Calculated properties

GGA-PBE run on YInAl6O12 (space group P1) finished: theoretical density = 4.171 g/cm3, average nearest-neighbor distance ⟨d_NN⟩ = 1.837 Å, lattice constant a = 6.182 Å, lattice parameter b = 6.414 Å, c = 6.665 Å, average distance between In and its 6 nearest neighbours = 2.171 Å
SevenNet-l3i5 (machine-learned potential) run on HgSO4(100) slab (space group Pmn21), 16.4 Å film finished: surface energy σ = 0.2 J m⁻²
Stillinger-Weber (force field) run on Zn6Se3Te2S (space group P1) finished: bulk modulus B = 82 GPa
GGA-PBEsol run on theta-Al2O3(110) slab, 11.4 Å film (remark: doubtful: it includes the strain energy of another functional's geometry) finished: surface energy σ = 2.4 J m⁻²; vs experimental value: Al2O3 (phase not stated): mean surface energy = 0.905 J/m² (face)
GGA-PBE run on Ca2N (space group R-3m), (11-20) surface, 5.4 Å film finished: vacuum work function = 2.4 eV; vs experimental value: Ca2N (R-3m): work function = 2.6 eV (plane perpendicular to the anionic electron layer)
PW91 run on chalcopyrite CdGeAs2 (space group I-42d), Sn_Ge defect, 1 in 8 (remark: doubtful: it includes the strain energy of another functional's geometry) finished: substitutional energy = -0.1 eV
HSE run on ScAlTaNbO8 (space group Cm) finished: calculated energy band gap = 4.9 eV
LDA run on Fe3NiAu4 (space group P2/m) finished: calculated energy band gap = 0.0 eV
PBE+D3(BJ) run on CdZn4S4Te (space group R3m), (11-20) surface, 4.0 Å film finished: calculated energy band gap = 2.9 eV
r²SCAN run on SnSi5C6 (space group P31m), neutral V_C defect (site 3 of 3), 36-atom cell (remark: doubtful) finished: total spin magnetic moment of the cell = 0.221 Bohr magnetons, highest spin magnetic moment among all atomic sites = 0.017 Bohr magnetons
PET-OMat-S+D3(BJ) (machine-learned potential) run on ordered Na2Se0.5S2.5 (space group Cm) finished: formation enthalpy = -0.8 eV/atom
SevenNet-0 (machine-learned potential) run on MgCdZn2O4 (space group Pm) finished: formation enthalpy = -1.6 eV/atom
GGA-PBEsol run on WSnTe2Se2 (space group P-1) finished: N(E) within ~0.4 eV of E_F = 0.478 states/eV per atom
LDA run on ordered W0.75Mo0.25Si2 (space group Cmmm), Fe_W defect (site 1 of 2), 1 in 9 finished: N(E) within ~0.4 eV of E_F = 0.156 states/eV per atom, spin polarization near the Fermi level = 1.30 %, total spin magnetic moment of the cell = 1.722 Bohr magnetons, highest spin magnetic moment among all atomic sites = 1.363 Bohr magnetons
PBE+D4 run on ordered Mg0.5Zn0.5Br2 (space group P2/m), 2D form, 2 layers finished: ionization potential = 7.1 eV
r²SCAN run on VW2Si6 (space group Immm) finished: calculated energy band gap = 0.0 eV
GGA-PBE run on SrCl2(010) slab (space group Pnnm), 10.0 Å film finished: ionization potential = 7.5 eV
LDA run on WSSe (space group P-3m1), 2D form, 2 layers finished: ionization potential = 4.8 eV
r²SCAN run on ZrRuSi2 (space group Pmc21), (010) surface, 14.1 Å film finished: vacuum work function = 3.0 eV
PET-OMat-S+D3(BJ) (machine-learned potential) run on ordered Mg0.5Hg0.5Se0.25S0.75 (space group Fmm2) finished: transverse elastic wave velocity in the polycrystal = 1.676 km/s, Debye temperature from elastic constants = 193.0 K
GGA-PBEsol run on ordered CdAs1.5P0.5 (space group C2) finished: theoretical density = 5.591 g/cm3, average nearest-neighbor distance ⟨d_NN⟩ = 2.433 Å, lattice constant a = 8.967 Å, lattice parameter b = 8.009 Å, c = 4.605 Å, lattice parameter β (conventional cell) = 120.3 deg
r2SCAN+D3(BJ) run on Sb6Se2Te7 (space group C2/m), 2D form, 1 layer finished: cleavage energy = 0.3 J m⁻²
r²SCAN run on HfSn3S8 (space group R-3m), In_Sn defect, 1 in 6 finished: lattice constant a = 7.415 Å, c = 18.15 Å, average bond length at the dopant site (6 nearest neighbors) = 2.634 Å, ΔV_atom/V_atom = 0.293 %
GGA-PBE run on ordered Sn0.5Si0.5O2 (space group Cmmm), neutral V_O defect (4-fold site), 24-atom cell finished: calculated largest spacing between adjacent energy levels near the Fermi level = 1.846 eV, calculated highest occupied to lowest unoccupied eigenvalue gap = 1.846 eV